formula	symmetry	theory	states at the Fermi level [per eV per atom]
YAl2Si2	P-3m1	r2SCAN	0.31
Sc3Ru5Si2	P4/mbm	r2SCAN	0.72